Calculated properties

## non-crystalline SiO2 with 4.1 surface OH groups per square nanometer, HfI4 adsorbed on a full inhibitor layer of acetic acid (bound by AcOH + OH* → C2H3O2* + H2O; 3.4 per nm²), less one molecule per cell,, 1.45 nm² cell
transition-state theory on r²SCAN+rVV10 results
remark: not checked against measurements; one patch of a glass that a learned potential made; the slab has a lower form; with estimated vibrations
Arrhenius activation energy of molecular desorption at 250 °C: 1.43 eV
log10(ν_des / s⁻¹) for desorption of the intact molecule at 250 °C: 18.2
log10 of the rate coefficient for molecular desorption in s⁻¹ at 150 °C: 1.2
log10 of the rate coefficient for molecular desorption in s⁻¹ at 250 °C: 4.4
log10 of the rate coefficient for molecular desorption in s⁻¹ at 350 °C: 6.6

## amorphous Si3N4 with 4.3 NH2 and 4.3 NH per nm², H2O adsorbed on a full inhibitor layer of benzotriazole (bound by benzotriazole + NH2* → C6H4N3* + NH3; 3.4 per nm²), 1.16 nm² cell
transition-state theory on rev-vdW-DF2//r²SCAN+rVV10 results
remark: r2SCAN+rVV10 missed its lab check on layers' densities and losses; one patch of a glass that a learned potential made; the slab has a lower form
Arrhenius activation energy of molecular desorption at 250 °C: 0.46 eV
log10 of the rate coefficient for molecular desorption in s⁻¹ at 150 °C: 10.2
log10 of the rate coefficient for molecular desorption in s⁻¹ at 250 °C: 11.3
log10 of the rate coefficient for molecular desorption in s⁻¹ at 350 °C: 12.0
log10 of the rate coefficient for molecular desorption in s⁻¹ at 450 °C: 12.5

## pristine W(110), (tert-butylimido)tris(dimethylamido)tantalum adsorbed on a full inhibitor layer of butanethiol (bound by BuSH → C4H9* + S* + ½ H2; 2.7 per nm²), less one molecule per cell,, 1.48 nm² cell
transition-state theory on r²SCAN+rVV10 results
remark: not checked against measurements; the inhibitors move aside, over an unknown barrier; with estimated vibrations
Arrhenius activation energy of molecular desorption at 250 °C: 1.15 eV
log10(ν_des / s⁻¹) for desorption of the intact molecule at 250 °C: 23.8
log10 of the rate coefficient for molecular desorption in s⁻¹ at 150 °C: 10.1
log10 of the rate coefficient for molecular desorption in s⁻¹ at 250 °C: 12.7